compound & symmetry & theory & reciprocal of the direction-averaged inverse hole effective mass [m_e] \\
\hline
YScAlN$_3$ & P3m1, #156 & LAK & 0.449 \\
HfPt2Se6 & R-3 & vdW-DF3-opt2 & 0.616 \\